## SnGeSi4O12 in #5
r2SCAN+D3(BJ)-ATM results
remark: doubtful: the cell and its end members may not have kept one structure
energy of mixing from GeSi2O6 and SnSi2O6 in the C2 structure: 2.255 meV/atom